Simulation summary

r²SCAN gives ScRh3Si7 (R-3c) a real part of the dielectric function at 633 nm of 17 and an imaginary part of the dielectric constant at a wavelength of 633 nm of 20. r²SCAN predicts that Co2VGe (Fm-3m) has a real part of the dielectric function at 633 nm of 26 and an imaginary part of the dielectric constant at a wavelength of 633 nm of 13. r²SCAN gives Cu8Au4Ga (Pmm2) a real part of the dielectric function at 633 nm of -13 and an imaginary part of the dielectric constant at a wavelength of 633 nm of 11. r²SCAN gives CaScTiIr2 (I-4m2) a real part of the dielectric function at 633 nm of 4.6 and an imaginary part of the dielectric constant at a wavelength of 633 nm of 17. r²SCAN predicts that CaY2Zr3N6 (C2/m) has a real part of the dielectric function at 633 nm of -0.05 and an imaginary part of the dielectric constant at a wavelength of 633 nm of 0.79. r²SCAN predicts that ZrW14Mo (Cmmm) has a real part of the dielectric function at 633 nm of -0.53 and an imaginary part of the dielectric constant at a wavelength of 633 nm of 26. r²SCAN+rVV10 predicts that La8Ir3PTe4 (R-3m) has a real part of the dielectric function at 633 nm of 14 and an imaginary part of the dielectric constant at a wavelength of 633 nm of 4.5. r²SCAN predicts that CaNi2Cu (R3m) has a real part of the dielectric function at 633 nm of -4.3 and an imaginary part of the dielectric constant at a wavelength of 633 nm of 16. r²SCAN gives Sc2Mg3AgAu2 (P-4m2) a real part of the dielectric function at 633 nm of -3.6 and an imaginary part of the dielectric constant at a wavelength of 633 nm of 10. r²SCAN predicts that YNiZn (Pnma) has a real part of the dielectric function at 633 nm of -3.9 and an imaginary part of the dielectric constant at a wavelength of 633 nm of 20. r²SCAN+rVV10 predicts that RbKZn2BiAs (P3m1) has a real part of the dielectric function at 633 nm of 12 and an imaginary part of the dielectric constant at a wavelength of 633 nm of 3.6. r²SCAN gives Fe3Co3Ni2 (Immm) a real part of the dielectric function at 633 nm of -2.4 and an imaginary part of the dielectric constant at a wavelength of 633 nm of 20. r²SCAN gives MgCoSn3 (C2/m) a real part of the dielectric function at 633 nm of 6.2 and an imaginary part of the dielectric constant at a wavelength of 633 nm of 31. r²SCAN predicts that ScNiSn (P-62m) has a real part of the dielectric function at 633 nm of 4.1 and an imaginary part of the dielectric constant at a wavelength of 633 nm of 24. r²SCAN gives Ca5Pt2In (I4/mcm) a real part of the dielectric function at 633 nm of -6.1 and an imaginary part of the dielectric constant at a wavelength of 633 nm of 14. r²SCAN gives LaPtGa2Ge (I4mm) a real part of the dielectric function at 633 nm of 2.9 and an imaginary part of the dielectric constant at a wavelength of 633 nm of 24.